Computed values

DFT-r2SCAN run on Y2CuZnP2O2 (P-4m2) (remark: without LO-TO splitting) finished: top zone-centre optical mode = 548 cm^-1
MACE-MPA-0 (machine-learned potential) run on CeOsSi3 (I4mm) finished: volume per atom = 18 Å³/atom
MS0 run on Hf2Ge (I4/mcm), uniaxial strain ε = +3% along [100] finished: volume per atom = 19 Å³/atom
MACE-MPA-0 (machine-learned potential) run on Bi4As2TeSe3 (Cm) finished: enthalpy of formation = -0.2 eV atom⁻¹
r2SCANh run on In4NP2As (Pm) finished: volume per atom = 23 Å³/atom
SevenNet-l3i5 (machine-learned potential) run on V3Nb (P4/mmm) finished: lowest q = 0 optical phonon frequency ν_opt (minus sign if imaginary) = 118.4 cm^-1
PET-OMAD-S (machine-learned potential) run on CuSiSbS (R3m) finished: second-order elastic constant C44 = 20.48 GPa, VRH Poisson's ratio = 0.303, longitudinal sound speed in the polycrystalline material = 4.706 km s⁻¹, transverse wave speed cT in a polycrystalline solid = 2.502 km s⁻¹, θD from elastic constants = 300.5 K
r2SCAN+rVV10 run on Ga3B2P5 (Imm2) (remark: doubtful: it includes the strain energy of another functional's geometry) finished: enthalpy of formation = -0.3 eV atom⁻¹
vdW-DF3-opt1 run on cubic ZnS, (110) plane strained biaxially by +1.6% finished: energy relative to the unstrained structure = 4.383 meV per atom, ⟨σ∥⟩ (tension positive) = 2.258 GPa
SevenNet-0 (machine-learned potential) run on LiBiS2 (R-3m), (0001) plane strained biaxially by -1.5% finished: energy relative to the unstrained structure = 2.690 meV per atom, ⟨σ∥⟩ (tension positive) = -1.334 GPa
PET-OMat-S (machine-learned potential) run on SrSbBiO6 (P312), -3% uniaxial strain along [11-20] finished: energy relative to the unstrained structure = 5.518 meV per atom, axial stress under uniaxial loading (tensile positive) = -3.557 GPa
DFT-PBEsol run on Fr3CsBr4F4 (Amm2) (remark: without LO-TO splitting) finished: top zone-centre optical mode = 278 cm^-1
DFT-r2SCAN run on MgHg2ZnSeTe3 (Cm) finished: average distance between Mg and its 4 nearest neighbours = 2.718 Å, average distance between Hg and its 4 nearest neighbours = 2.806 Å
WC run on NaInCl4 (I-4) (remark: doubtful) finished: harmonic average of the effective mass of holes over crystal directions = 2.634 m0
DFT-r2SCAN run on LiCu3 (Pm-3m), shear strain of +3.6% between the [110] and [001] directions finished: mean nearest-neighbour distance = 2.503 Å, shortest Cu nearest-neighbour distance = 2.503 Å, longest Cu–neighbour distance in the first coordination sphere = 2.568 Å
DFT-r2SCAN run on Mg2CdZnTe4 (P-42m) finished: calculated VBM–CBM gap = 2.1 eV
revPBE0 run on BeHgMgTe3 (Imm2) finished: lowest q = 0 optical phonon frequency ν_opt (minus sign if imaginary) = 30.88 cm^-1
r2SCAN+D3(BJ)-ATM run on NaAlP2Se3S3 (P1) finished: average electron effective mass = 0.45 m0
DFT-r2SCAN run on IrWO4 (I4_1md) (remark: doubtful: the cell and its end members may not have kept one structure) finished: energy of mixing ΔE_mix (reference states: IrO2 and WO2, both in space group P42/mnm) = -40.58 meV per atom
BEEF-vdW run on La2CoGe (R3m), in the unit cell of La2CoSi finished: density of states within about 0.2 eV of the Fermi energy = 1.133 states/eV per atom, average band velocity magnitude at EF = 2.145 10⁵ m/s
optB88-vdW run on Ga2AlInN2As2 (Pm) finished: density of states within about 0.4 eV of the Fermi energy = 0.032 states/eV per atom
SevenNet-l3i5 (machine-learned potential) run on LaLuS2 (R-3m) finished: bulk modulus = 101 GPa
PET-OMAD-S (machine-learned potential) run on MgZr3N (Pmmm) (remark: without LO-TO splitting) finished: top zone-centre optical mode = 578 cm^-1
GW (G0W0@r2SCAN) run on rock-salt CdS (Fm-3m), uniaxial strain ε = +0.5% along [110] finished: calculated VBM–CBM gap = 1.2 eV [experimental value: unstrained CdS (hexagonal, P63mc): band gap = 2.42 eV]
rVV10 run on Ge3Sc2SeTe5 (R3m) finished: density of states within about 0.4 eV of the Fermi energy = 0.250 states/eV per atom, G_VRH = 19.00 GPa, Hill Young's modulus EH = 47.55 GPa, second-order elastic constant C11 = 72.32 GPa, second-order elastic constant C12 = 22.44 GPa, second-order elastic constant C13 = 18.60 GPa
LAK run on BeAl2Te4 (I-4) finished: average electron effective mass = 0.85 m0
MACE-MPA-0 (machine-learned potential) run on Mo3Mn3Ir3Si2Ge (Imm2) finished: volume per atom = 14 Å³/atom
DFT-HSE06 run on TaW3 (Immm), (001) plane strained biaxially by -1% (remark: without LO-TO splitting) finished: top zone-centre optical mode = 230 cm^-1
GAM run on CsZnAs (P6_3/mmc) (remark: without LO-TO splitting) finished: top zone-centre optical mode = 176 cm^-1
DFT-r2SCAN run on Mg2ZnGa5 (Cmmm) finished: lowest q = 0 optical phonon frequency ν_opt (minus sign if imaginary) = 28.16 cm^-1
DFT (LDA) run on KMg2Cd2Sb3 (R-3m) finished: enthalpy of formation = -0.3 eV atom⁻¹
PET-OMat-S (machine-learned potential) run on Ba2Al7Si (P-4m2) (remark: without LO-TO splitting) finished: top zone-centre optical mode = 333 cm^-1